V_O with SH added, near the amorphous Al2O3/amorphous InGaZnO4 interface, 0.6 Å from interface 1 on the amorphous Al2O3 side by HSE06 (remark: one site in one model; a lower structure may be missing; the passivant doesn't stay bonded at the defect; includes a wider rearrangement of the stack; an unsure charge correction; not checked against measurements) → SH binding energy E_b (free-radical reference, E_F at the a-InGaZnO4 VBM, positive = bound) 3.01 eV